With r2SCAN+rVV10, we obtain for tetragonal BeCdGe<sub>2</sub>P<sub>4</sub> (I-4, No. 82) a formation enthalpy of -0.21 eV per atom.